## CdMg2Cu3Sb4 (space group No. 111), at 8 gigapascals
GGA-PBEsol results
volume: 21.6 Å³ per atom

## ordered Si0.5Ge0.2Sn0.3 (space group No. 8), (001) biaxial strain, ε = +3%
GGA-PBEsol results
theoretical band gap: 0.00 eV

## MgCaSrBaSi2O8 (space group No. 156), [0001] axis strained uniaxially by -1.5%
PBE0@PBE results
theoretical band gap: 7.29 eV

## VNbTa2O10 (space group No. 25)
r²SCAN results
E_form: -2.78 eV per atom

## AlGa2P2As (space group No. 156)
GGA-PBE results
volume: 21.8 Å³ per atom

## MoZnSr2O6 (space group No. 225), at 2 gigapascals
GGA-PBEsol results
mean NN distance: 2.089 Å

## ordered Sn0.25Si0.75 (space group No. 115)
r²SCAN results
volume: 23.4 Å³ per atom

## TaTiSr2O6 (space group No. 123)
GGA-PBEsol results
remark: doubtful: it includes the strain energy of another functional's geometry
E_form: -3.31 eV per atom

## NbAlAs2Cl2 (space group No. 10)
rev-vdW-DF2 results
volume: 21.2 Å³ per atom

## ZrNCl, two-dimensional crystal, +2.4% in-plane biaxial strain
WC results
lowest ω_opt(Γ) (< 0 if imaginary): 70.30 cm^-1

## SnSe, sheet
HSE06 results
electron affinity (EA): 3.24 eV

## WSSe (space group No. 187)
LDA results
volume: 18.3 Å³ per atom